| formula | symmetry | case | functional | remark | result |
|---|---|---|---|---|---|
| Nb3Rh | Pm-3n | (110) surface | r2SCAN+rVV10 | - | electron work function 4.0 eV |
| Hg8Zn3MoTe12 | P1 | - | r2SCAN+rVV10 | - | theoretical E_g 0.0 eV |
| Bi4HgSe7 | C2/m | - | r2SCAN+rVV10 | - | total magnetic moment per atom 0.0 μ_B/atom |
| Fe2CoSi | P4/nmm | (100) face | r²SCAN | - | electron work function 4.8 eV |
| AuSi29N40 | Pm | - | r²SCAN | - | formation energy -1.1 eV per atom |
| Li2Mo3S4 | P1 | - | r²SCAN | - | density 4.81 g/cc; energy above the convex hull of competing phases -18 meV per atom; cohesion energy 4.62 eV per atom |
| Mn3Zn5 | Cmmm | - | r2SCAN+rVV10 | - | density 7.36 g/cc; energy above the convex hull of competing phases 22 meV per atom; cohesion energy 2.44 eV per atom; N(E_F) 0.40 per eV per atom |
| spinel magnesium chromite | - | (310) face | r2SCAN+U+rVV10 | may be polar | γ_surf 2.3 J m-2 |
| NaTi4Te8 | R-3m | - | r2SCAN+rVV10 | - | density 5.35 g/cc; energy above the convex hull of competing phases 17 meV per atom; cohesion energy 4.00 eV per atom; N(E_F) 0.44 per eV per atom |
| Tl4GeS4 | Cc | - | r²SCAN | - | total magnetic moment per atom 0.0 μ_B/atom |
| W3NiB3 | Cmcm | (130) face | the study of adsorption in HSE06 (starting from r2SCAN's structures) | - | O adsorption energy (HSE06) -1.632 eV |
| Ti2AlGe3 | Amm2 | (110) face | r2SCAN+rVV10 | - | γ_surf 1.6 J m-2 |